Calculated properties

compound & symmetry & case & functional & calculated direct band gap [eV] \\
\hline
GaIn2AlAs4 & P-42m & +0.8% [001] uniaxial strain & r2SCAN & 0.702 \\
Al4YBN6 & P3m1 & at a pressure of 3 GPa & HSE06@PBE & 3.921 \\